DFT results

1. CaMg2CdO4 [Cmmm]: LC-ωPBE (remark: doubtful: it includes the strain energy of another functional's geometry) energy relative to the composition-weighted average of Mg$_3$CdO$_4$ and Ca$_3$CdO$_4$ in their Cmmm forms 113.7 meV per atom